{"compound": "Cu₃WO₆", "space_group": "Pa3̄, No. 205", "method": "DFT-HSE06", "computed direct band gap [eV]": 3.42, "volumetric mass density [g/cc]": 6.60, "energy relative to competing phases [meV per atom]": 3, "lab value": "density 6620 kg/m³"}